Calculated properties

ordered Ba0.5Sr0.5 [Cmmm] by SG4 → calculated band gap 0.0 eV
Sn3Ge3S2Se2Te2 [Cm] by DFT (PBEsol) → a 21.21 angstrom, b lattice parameter 4.104 angstrom, c lattice constant 7.320 angstrom, theoretical density 5.814 g/cm^3, avg. NN distance rNN 2.705 angstrom, lattice angle β of the conventional cell 109.5 degrees